Computed values

Task: estimate the LDA result for SrCaPd2Ga2 in P-3m1 (on the lattice of SrCaAu2Ga2).
Answer: density of states within about 0.2 eV of the Fermi level 0.640 states/eV per atom

Task: estimate the HSE06 result for Rh2Ga2Ge in P-3m1 (in the unit cell of Co2Ga2Ge).
Answer: density of states within about 0.2 eV of the Fermi level 0.266 states/eV per atom

Q: What does OFR2 give for Zr2PdPt3Al2 in P3m1?
A: The density of states within about 0.2 eV of the Fermi level is 0.567 states/eV per atom.

Q: What does optB88-vdW give for NbTi3Si4 in Pm?
A: The density of states within about 0.2 eV of the Fermi level is 0.518 states/eV per atom.

Q: What does r²SCAN give for BaGa3Al in I4mm?
A: The density of states within about 0.2 eV of the Fermi level is 0.279 states/eV per atom.

Task: estimate the vdW-DF3-opt1 result for Hg2Cu3S5 in R3m.
Answer: density of states within about 0.2 eV of the Fermi level 0.641 states/eV per atom

Task: estimate the optB88-vdW result for HfTaB4 in Pmmm (on the lattice of HfZrB4).
Answer: density of states within about 0.2 eV of the Fermi level 0.266 states/eV per atom

Q: What does MS2 give for YAg2Si2 in I4/mmm?
A: The density of states within about 0.2 eV of the Fermi level is 0.200 states/eV per atom.

Task: estimate the WC result for Ir7Cu in Fm-3m (remark: doubtful).
Answer: density of states within about 0.2 eV of the Fermi level 1.352 states/eV per atom

Q: What does rSCAN give for BaAuSi in Pmma (on the lattice of SrAuSi) (remark: doubtful)?
A: The density of states within about 0.2 eV of the Fermi level is 0.315 states/eV per atom.

Task: estimate the r2SCAN+SOC result for CaZr2Ag2 in I4/mmm (in the unit cell of CaZr2Pt2).
Answer: density of states within about 0.2 eV of the Fermi level 1.318 states/eV per atom

Q: What does optB86b-vdW give for PtCoO2 in R-3m (ε_biax = +3% in the (10-10) plane) (remark: doubtful: the average over energy may be far from the value at the Fermi level itself, and can even change the other way)?
A: The density of states within about 0.2 eV of the Fermi level is 0.309 states/eV per atom.

Task: estimate the r²SCAN result for Ta3Au in P4/mmm.
Answer: density of states within about 0.2 eV of the Fermi level 0.863 states/eV per atom, mean Fermi velocity 3.769 10⁵ m/s, Drude plasma energy (mean over directions) 4.895 eV, Drude plasma energy (in the basal plane) 4.832 eV, Drude plasma energy (along c) 5.019 eV and resistivity times mean free path, ρλ (mean over directions) 9.552 10⁻¹⁶ Ω m²

Q: What does r²SCAN give for TiRh4Pt in F-43m?
A: The density of states within about 0.2 eV of the Fermi level is 1.446 states/eV per atom.

Q: What does PBEsol give for BaSrZn in P4/mmm (in the unit cell of BaCaZn)?
A: The density of states within about 0.2 eV of the Fermi level is 0.877 states/eV per atom, the Drude plasma energy (mean over directions) is 3.495 eV, the Drude plasma energy (in the basal plane) is 3.795 eV, the Drude plasma energy (along c) is 2.799 eV, the resistivity times mean free path, ρλ (mean over directions) is 17.49 10⁻¹⁶ Ω m² and the resistivity times mean free path, ρλ (in the basal plane) is 14.77 10⁻¹⁶ Ω m².

Task: estimate the SOGGA11 result for VN2S6 in R3.
Answer: density of states within about 0.2 eV of the Fermi level 0.392 states/eV per atom